DFT results

We ran DFT (r2SCAN) on Mn6Si2B in P-62m and found that its Wulff shape elongation is 1, its Wulff shape flatness is 1.024, its area fraction of the dominant facet family in the Wulff shape is 39 %, its weighted surface energy γ̄ (Wulff shape) is 1.96 J m⁻², its nanoparticle formation energy (size 5 nm) is -0.126 eV/atom and its Wulff shape sphericity Ψ is 0.96.
When Eu4O5Sr in I4/m is calculated with DFT (r2SCAN), the Wulff shape elongation is 1, the Wulff shape flatness is 1, the weighted surface energy γ̄ (Wulff shape) is 0.63 J m⁻², the nanoparticle formation energy (size 5 nm) is -2.910 eV/atom, the Wulff shape sphericity Ψ is 0.81 and the proportion of the equilibrium crystal habit covered by {001} faces is 33 %.
When NpH3CPO5 in P-1 is calculated with r2SCAN+rVV10, the Wulff shape elongation is 1.14, the Wulff shape flatness is 6.35, the area fraction of the dominant facet family in the Wulff shape is 73 % and the nanoparticle formation energy (size 5 nm) is -1.787 eV/atom.
When FeGa3 in P42/mnm is calculated with r2SCAN+rVV10, the Wulff shape elongation is 1, the Wulff shape flatness is 1.042, the weighted surface energy γ̄ (Wulff shape) is 1.71 J m⁻², the nanoparticle formation energy (size 5 nm) is 0.099 eV/atom and the Wulff shape sphericity Ψ is 0.94.